Computed values

rev-vdW-DF2 predicts that monoclinic zirconium tungsten molybdenum oxide Zr₈WMo₁₅O₆₄ (Cm) has a magnetization M of 0.00 μ_B/atom.
r2SCAN predicts that rhombohedral titanium indium nitride Ti₂In₂N (R3̄m) has a magnetization M of 0.00 μ_B/atom.
r²SCAN+rVV10 gives rhombohedral Sb₃AsTe₆ (R3m) a magnetization M of 0.00 μ_B/atom.
r2SCAN gives Pd7B3 (P63mc) a magnetization M of 0.00 μ_B/atom.
HSE06 gives perovskite gadolinium scandate (remark: the magnetic order is undecided) a magnetization M of 0.00 μ_B/atom.
r2SCAN gives α-copper indium diselenide a magnetization M of 0.00 μ_B/atom.
rev-vdW-DF2 gives SrSnO2 (P21/m) a magnetization M of 0.00 μ_B/atom.
r²SCAN+rVV10 gives monoclinic intermetallic Ca₂Pd₂Al (C2/c) a magnetization M of 0.00 μ_B/atom.